Calculated properties

| Formula | System | Method | Minimum Ni–As interatomic distance in charge state +2 [Å] | Minimum Ni–As interatomic distance in charge state +1 [Å] | Minimum Ni–As interatomic distance in charge state 0 [Å] |
|---|---|---|---|---|---|
| α-arsenic tritelluride | nickel interstitial (Ni(i)) | DD-RSH-CAM | 2.57 | 2.40 | 2.47 |